Computed values

- C6H8As2 [P21/c], at 4 GPa: HSE06+D3(BJ) electron effective mass m* 0.46 m₀
- C2N2Se3 [Pnma, orthorhombic], under 2 GPa: LDA electron effective mass m* 0.59 m₀